Relaxed structures from a DFT study of Ti on C's site at the Lomer edge dislocation in C (Fd-3m)

They can include metastable forms and reference structures, such as a clean host or a free molecule. Learned potentials proposed many of the starting structures, and made any amorphous part.

The defect in the dipole's cell (C559Ti), relaxed in r2SCAN:
560
Lattice="12.608 -12.6352 -1.2587 12.6073 12.6352 1.2585 0 0 10.0687" pbc="T T T"
C 12.608 -11.26 -0.001
C 13.982 -10.369 -0.001
C 11.469 -10.326 -0.001
C 12.907 -7.663 -0.001
C 15.445 -7.684 0
C 7.974 -7.567 -0.001
C 10.434 -7.629 -0.001
C 11.685 -6.757 -0.001
C 14.189 -6.768 -0.001
C 16.75 -6.779 0
C 6.721 -6.734 -0.001
C 9.222 -6.74 -0.001
C 5.484 -4.228 0
C 7.964 -4.232 -0.001
C 10.4 -4.134 -0.001
C 12.867 -4.071 -0.001
C 15.412 -4.033 -0.001
C 18.016 -3.971 -0.001
C 20.639 -3.973 0
C 6.725 -3.433 0
C 4.317 -3.297 0.001
C 9.137 -3.307 -0.001
C 11.559 -3.193 -0.001
C 14.064 -3.15 -0.001
C 16.649 -3.088 -0.001
C 22.009 -3.089 0.001
C 19.329 -2.999 -0.001
C 7.528 -0.853 0
C 5.932 -0.843 0
C 9.952 -0.553 0
C 0.991 -0.451 0.005
C 3.519 -0.52 0.005
C 12.466 -0.478 0
C 15 -0.427 -0.001
C 23.66 -0.407 0.005
C 17.607 -0.311 -0.001
C 21.053 -0.309 -0.001
C 12.47 -12.145 1.255
C 14.065 -9.477 1.258
C 11.558 -9.437 1.258
C 12.866 -8.558 1.258
C 15.412 -8.596 1.258
C 10.398 -8.498 1.258
C 6.722 -5.899 1.258
C 9.223 -5.894 1.258
C 11.686 -5.875 1.258
C 14.189 -5.861 1.258
C 16.751 -5.851 1.258
C 19.326 -5.849 1.258
C 5.47 -5.065 1.258
C 7.975 -5.067 1.258
C 10.436 -5.003 1.258
C 12.908 -4.967 1.258
C 15.445 -4.945 1.258
C 18.033 -4.904 1.258
C 6.726 -2.625 1.258
C 4.384 -2.429 1.258
C 9.071 -2.443 1.258
C 11.47 -2.302 1.258
C 13.98 -2.256 1.258
C 16.583 -2.184 1.258
C 22.075 -2.181 1.258
C 19.328 -2.074 1.258
C 5.645 -1.671 1.258
C 7.813 -1.679 1.258
C 3.331 -1.414 1.258
C 10.133 -1.44 1.258
C 12.607 -1.364 1.258
C 15.141 -1.311 1.258
C 23.52 -1.296 1.258
C 17.775 -1.188 1.258
C 20.885 -1.186 1.258
C 5.179 1.2 1.258
C 8.275 1.177 1.261
C 2.541 1.327 1.258
C 10.911 1.3 1.26
C 13.447 1.355 1.259
C 15.921 1.432 1.258
C 22.737 1.446 1.258
C 18.244 1.675 1.258
C 20.415 1.678 1.258
C 6.71 2.071 1.259
C 3.978 2.193 1.258
C 9.459 2.17 1.262
C 12.071 2.245 1.26
C 14.583 2.295 1.259
C 16.983 2.438 1.258
C 21.674 2.445 1.258
C 19.328 2.626 1.258
C 5.423 4.907 1.258
C 8.009 4.897 1.26
C 10.597 4.933 1.261
C 13.142 4.964 1.258
C 15.616 5.001 1.259
C 18.075 5.068 1.258
C 6.717 5.845 1.259
C 9.292 5.844 1.261
C 11.858 5.857 1.258
C 14.367 5.875 1.26
C 16.828 5.896 1.258
C 15.659 8.511 1.261
C 10.637 8.602 1.263
C 13.188 8.567 1.3
C 11.988 9.495 1.273
C 14.51 9.465 1.272
C 12.609 -11.263 2.515
C 13.982 -10.371 2.516
C 11.47 -10.329 2.516
C 12.907 -7.663 2.517
C 15.444 -7.684 2.517
C 7.974 -7.567 2.517
C 10.434 -7.629 2.517
C 11.685 -6.757 2.517
C 14.189 -6.768 2.517
C 16.75 -6.78 2.516
C 6.721 -6.734 2.517
C 9.222 -6.74 2.517
C 5.484 -4.229 2.516
C 7.964 -4.232 2.517
C 10.4 -4.134 2.517
C 12.867 -4.071 2.516
C 15.412 -4.033 2.516
C 18.016 -3.971 2.516
C 20.639 -3.973 2.516
C 6.725 -3.433 2.516
C 4.316 -3.297 2.515
C 9.137 -3.308 2.517
C 11.559 -3.193 2.517
C 14.065 -3.15 2.517
C 16.649 -3.089 2.516
C 22.009 -3.089 2.515
C 19.329 -2.999 2.516
C 7.527 -0.854 2.516
C 5.932 -0.844 2.516
C 9.952 -0.554 2.517
C 0.991 -0.451 2.511
C 3.519 -0.521 2.511
C 12.466 -0.479 2.517
C 15 -0.427 2.517
C 23.66 -0.407 2.511
C 17.608 -0.312 2.517
C 21.053 -0.309 2.516
C 5.009 0.32 2.514
C 8.444 0.302 2.516
C 2.404 0.443 2.513
C 11.053 0.417 2.517
C 13.589 0.469 2.517
C 16.102 0.545 2.517
C 22.558 0.559 2.514
C 18.53 0.848 2.517
C 20.13 0.85 2.517
C 6.716 2.996 2.517
C 4.042 3.096 2.517
C 9.395 3.078 2.517
C 11.986 3.142 2.517
C 14.493 3.188 2.517
C 16.917 3.303 2.517
C 21.741 3.309 2.517
C 19.328 3.434 2.517
C 5.405 3.974 2.517
C 8.026 3.964 2.517
C 10.634 4.024 2.517
C 13.183 4.067 2.517
C 15.652 4.131 2.517
C 18.087 4.232 2.517
C 20.569 4.233 2.517
C 16.829 6.743 2.516
C 9.294 6.776 2.517
C 11.859 6.768 2.517
C 14.367 6.76 2.517
C 15.619 7.637 2.516
C 8.014 7.728 2.517
C 10.603 7.685 2.517
C 13.145 7.672 2.517
C 12.072 10.395 2.517
C 14.599 10.357 2.516
C 13.457 11.292 2.517
C 13.188 8.567 3.734
C 12.473 -12.149 3.774
C 14.065 -9.479 3.775
C 11.559 -9.438 3.775
C 12.866 -8.559 3.775
C 15.411 -8.597 3.775
C 10.398 -8.499 3.775
C 6.721 -5.899 3.775
C 9.222 -5.894 3.775
C 11.686 -5.875 3.775
C 14.189 -5.861 3.775
C 16.75 -5.851 3.775
C 19.324 -5.85 3.774
C 5.47 -5.064 3.775
C 7.975 -5.067 3.775
C 10.436 -5.003 3.775
C 12.908 -4.967 3.775
C 15.444 -4.945 3.775
C 18.032 -4.905 3.775
C 6.727 -2.625 3.775
C 4.387 -2.427 3.771
C 9.071 -2.443 3.775
C 11.47 -2.302 3.775
C 13.98 -2.256 3.775
C 16.583 -2.184 3.775
C 22.079 -2.184 3.772
C 19.329 -2.075 3.775
C 5.646 -1.671 3.774
C 7.813 -1.679 3.775
C 3.341 -1.402 3.759
C 10.133 -1.439 3.775
C 12.607 -1.364 3.775
C 15.141 -1.311 3.775
C 23.519 -1.287 3.762
C 17.775 -1.189 3.775
C 20.887 -1.188 3.775
C 5.175 1.196 3.774
C 8.275 1.177 3.772
C 2.54 1.323 3.774
C 10.911 1.3 3.773
C 13.447 1.355 3.774
C 15.922 1.432 3.775
C 22.74 1.441 3.775
C 18.244 1.675 3.775
C 20.416 1.677 3.776
C 6.71 2.071 3.774
C 3.977 2.191 3.775
C 9.459 2.17 3.771
C 12.071 2.245 3.773
C 14.583 2.295 3.775
C 16.983 2.437 3.775
C 21.675 2.442 3.776
C 19.329 2.626 3.776
C 5.423 4.907 3.775
C 8.009 4.897 3.773
C 10.597 4.933 3.773
C 13.142 4.964 3.775
C 15.616 5.001 3.774
C 18.075 5.068 3.775
C 6.717 5.845 3.774
C 9.292 5.844 3.772
C 11.858 5.857 3.775
C 14.367 5.875 3.773
C 16.828 5.896 3.775
C 15.659 8.511 3.771
C 10.637 8.602 3.77
C 11.988 9.495 3.761
C 14.51 9.465 3.761
C 12.61 -11.265 5.034
C 13.982 -10.372 5.034
C 11.47 -10.33 5.034
C 12.907 -7.663 5.034
C 15.443 -7.685 5.034
C 7.973 -7.567 5.034
C 10.434 -7.63 5.034
C 11.685 -6.757 5.034
C 14.188 -6.769 5.034
C 16.748 -6.78 5.033
C 6.719 -6.733 5.034
C 9.221 -6.74 5.034
C 5.486 -4.227 5.033
C 7.965 -4.232 5.034
C 10.4 -4.134 5.034
C 12.866 -4.071 5.034
C 15.411 -4.033 5.034
C 18.014 -3.972 5.033
C 20.637 -3.978 5.033
C 6.726 -3.433 5.033
C 4.319 -3.296 5.031
C 9.137 -3.307 5.034
C 11.559 -3.193 5.034
C 14.064 -3.15 5.034
C 16.649 -3.089 5.034
C 22.016 -3.093 5.034
C 19.329 -3 5.033
C 7.527 -0.853 5.033
C 5.93 -0.845 5.033
C 9.952 -0.553 5.033
C 0.995 -0.453 5.029
C 3.512 -0.527 5.031
C 12.466 -0.478 5.033
C 15 -0.427 5.034
C 23.668 -0.417 5.031
C 17.607 -0.312 5.034
C 21.056 -0.311 5.034
C 5.006 0.317 5.033
C 8.445 0.304 5.032
C 2.403 0.439 5.032
C 11.053 0.418 5.033
C 13.588 0.47 5.033
C 16.102 0.546 5.034
C 22.562 0.552 5.034
C 18.53 0.848 5.034
C 20.131 0.848 5.034
C 6.714 2.994 5.032
C 4.041 3.095 5.033
C 9.388 3.065 5.023
C 11.982 3.135 5.029
C 14.492 3.186 5.032
C 16.915 3.304 5.033
C 21.741 3.308 5.034
C 19.328 3.435 5.034
C 5.404 3.972 5.033
C 8.021 3.958 5.029
C 10.615 3.998 5.018
C 13.181 4.061 5.032
C 15.651 4.131 5.032
C 18.086 4.233 5.034
C 20.569 4.233 5.034
C 16.828 6.745 5.033
C 9.288 6.77 5.029
C 11.854 6.766 5.033
C 14.369 6.763 5.024
C 15.62 7.639 5.031
C 8.012 7.725 5.032
C 10.602 7.678 5.025
C 13.164 7.688 4.972
C 12.07 10.418 5.003
C 14.631 10.394 5.006
C 13.469 11.306 5.021
C 13.29 8.733 6.02
C 12.018 9.54 6.231
C 14.543 9.504 6.239
C 12.473 -12.149 6.294
C 14.065 -9.479 6.292
C 11.558 -9.438 6.292
C 12.866 -8.559 6.292
C 15.411 -8.597 6.292
C 10.398 -8.499 6.292
C 6.721 -5.898 6.292
C 9.223 -5.893 6.292
C 11.686 -5.875 6.292
C 14.188 -5.861 6.292
C 16.747 -5.852 6.292
C 19.312 -5.852 6.292
C 5.469 -5.063 6.292
C 7.976 -5.067 6.292
C 10.435 -5.003 6.292
C 12.907 -4.967 6.292
C 15.443 -4.945 6.292
C 18.026 -4.907 6.292
C 6.726 -2.625 6.292
C 4.384 -2.431 6.292
C 9.071 -2.442 6.292
C 11.47 -2.301 6.292
C 13.98 -2.255 6.292
C 16.583 -2.185 6.292
C 22.088 -2.19 6.292
C 19.332 -2.077 6.292
C 5.644 -1.671 6.292
C 7.813 -1.678 6.292
C 3.329 -1.417 6.292
C 10.133 -1.439 6.292
C 12.606 -1.364 6.292
C 15.141 -1.31 6.292
C 23.532 -1.306 6.292
C 17.774 -1.188 6.292
C 20.892 -1.19 6.292
C 5.174 1.196 6.292
C 8.275 1.177 6.291
C 2.54 1.322 6.292
C 10.91 1.299 6.291
C 13.446 1.356 6.292
C 15.921 1.433 6.292
C 22.74 1.439 6.292
C 18.243 1.676 6.292
C 20.416 1.677 6.292
C 6.711 2.071 6.292
C 3.977 2.191 6.292
C 9.46 2.169 6.29
C 12.07 2.244 6.291
C 14.582 2.295 6.292
C 16.982 2.439 6.292
C 21.675 2.441 6.292
C 19.328 2.626 6.292
C 5.42 4.905 6.292
C 8 4.892 6.288
C 10.57 4.887 6.259
C 13.132 4.952 6.288
C 15.607 5.003 6.287
C 18.071 5.07 6.293
C 6.71 5.842 6.291
C 9.273 5.827 6.281
C 11.808 5.786 6.271
C 14.351 5.884 6.295
C 16.821 5.9 6.293
C 15.664 8.517 6.284
C 10.634 8.577 6.277
C 12.609 -11.263 7.552
C 13.982 -10.371 7.551
C 11.47 -10.329 7.551
C 12.907 -7.663 7.551
C 15.443 -7.684 7.551
C 7.973 -7.566 7.55
C 10.434 -7.629 7.551
C 11.685 -6.757 7.551
C 14.188 -6.768 7.551
C 16.748 -6.78 7.551
C 6.719 -6.733 7.55
C 9.221 -6.74 7.551
C 5.486 -4.227 7.552
C 7.965 -4.232 7.551
C 10.4 -4.134 7.551
C 12.866 -4.071 7.551
C 15.411 -4.033 7.551
C 18.014 -3.972 7.551
C 20.637 -3.978 7.551
C 6.726 -3.433 7.551
C 4.32 -3.296 7.554
C 9.137 -3.307 7.551
C 11.559 -3.193 7.551
C 14.064 -3.149 7.551
C 16.649 -3.089 7.551
C 22.016 -3.093 7.551
C 19.329 -3 7.551
C 7.527 -0.852 7.551
C 5.93 -0.845 7.551
C 9.952 -0.553 7.551
C 0.995 -0.453 7.555
C 3.512 -0.527 7.554
C 12.465 -0.478 7.551
C 15 -0.427 7.551
C 23.668 -0.417 7.553
C 17.607 -0.311 7.551
C 21.056 -0.311 7.55
C 5.006 0.318 7.551
C 8.446 0.304 7.551
C 2.403 0.439 7.552
C 11.053 0.418 7.551
C 13.588 0.47 7.551
C 16.101 0.546 7.551
C 22.562 0.552 7.55
C 18.53 0.848 7.551
C 20.131 0.848 7.55
C 6.714 2.995 7.551
C 4.041 3.094 7.551
C 9.391 3.068 7.551
C 11.981 3.134 7.551
C 14.49 3.188 7.551
C 16.912 3.307 7.551
C 21.741 3.308 7.55
C 19.326 3.436 7.551
C 5.403 3.972 7.551
C 8.022 3.959 7.551
C 10.621 4 7.551
C 13.179 4.061 7.551
C 15.645 4.136 7.551
C 18.084 4.234 7.551
C 20.568 4.233 7.551
C 11.63 6.502 7.551
C 14.373 6.748 7.551
C 9.246 6.756 7.551
C 16.824 6.753 7.551
C 10.534 7.619 7.551
C 15.6 7.645 7.551
C 7.992 7.719 7.551
Ti 12.71 7.966 7.551
C 12.111 10.406 7.551
C 14.604 10.363 7.551
C 13.469 11.297 7.551
C 12.47 -12.145 8.813
C 14.065 -9.477 8.809
C 11.558 -9.437 8.809
C 12.866 -8.558 8.809
C 15.411 -8.596 8.809
C 10.398 -8.498 8.809
C 6.721 -5.899 8.809
C 9.222 -5.894 8.809
C 11.686 -5.875 8.809
C 14.189 -5.861 8.809
C 16.75 -5.851 8.81
C 19.324 -5.85 8.81
C 5.47 -5.064 8.81
C 7.975 -5.067 8.809
C 10.435 -5.003 8.809
C 12.908 -4.967 8.809
C 15.444 -4.945 8.81
C 18.032 -4.905 8.81
C 6.727 -2.625 8.81
C 4.387 -2.427 8.813
C 9.072 -2.442 8.81
C 11.47 -2.301 8.81
C 13.98 -2.255 8.809
C 16.583 -2.184 8.809
C 22.079 -2.184 8.812
C 19.329 -2.075 8.809
C 5.646 -1.671 8.811
C 7.813 -1.678 8.81
C 3.341 -1.401 8.826
C 10.133 -1.439 8.81
C 12.606 -1.364 8.81
C 15.141 -1.31 8.809
C 23.519 -1.287 8.822
C 17.774 -1.188 8.809
C 20.887 -1.188 8.809
C 5.175 1.197 8.81
C 8.275 1.177 8.811
C 2.54 1.323 8.811
C 10.91 1.299 8.811
C 13.446 1.356 8.81
C 15.921 1.433 8.809
C 22.739 1.441 8.809
C 18.243 1.676 8.809
C 20.415 1.677 8.809
C 6.711 2.071 8.81
C 3.977 2.192 8.81
C 9.46 2.169 8.812
C 12.07 2.244 8.811
C 14.582 2.295 8.81
C 16.982 2.439 8.809
C 21.675 2.442 8.809
C 19.328 2.626 8.809
C 5.42 4.906 8.81
C 8 4.892 8.814
C 10.57 4.887 8.843
C 13.132 4.952 8.813
C 15.607 5.003 8.815
C 18.071 5.07 8.809
C 6.71 5.843 8.811
C 9.273 5.827 8.82
C 11.808 5.786 8.831
C 14.351 5.884 8.806
C 16.82 5.899 8.809
C 15.664 8.517 8.817
C 10.634 8.577 8.825
C 12.018 9.54 8.871
C 14.543 9.504 8.863
C 13.29 8.733 9.082
C 5.009 0.321 10.071
C 8.446 0.304 10.069
C 2.405 0.443 10.072
C 11.053 0.418 10.069
C 13.588 0.47 10.068
C 16.102 0.546 10.068
C 22.558 0.559 10.071
C 18.53 0.849 10.068
C 20.129 0.85 10.067
C 6.714 2.995 10.07
C 4.041 3.096 10.068
C 9.388 3.065 10.078
C 11.982 3.135 10.073
C 14.492 3.186 10.07
C 16.915 3.304 10.069
C 21.74 3.309 10.067
C 19.327 3.435 10.067
C 5.404 3.973 10.069
C 8.021 3.958 10.072
C 10.615 3.998 10.083
C 13.181 4.061 10.07
C 15.651 4.131 10.069
C 18.086 4.233 10.067
C 20.568 4.234 10.067
C 16.828 6.745 10.069
C 9.288 6.77 10.072
C 11.854 6.766 10.069
C 14.369 6.763 10.078
C 15.62 7.639 10.071
C 8.012 7.725 10.07
C 10.602 7.678 10.077
C 13.164 7.688 10.13
C 12.07 10.418 10.099
C 14.631 10.394 10.096
C 13.469 11.306 10.081
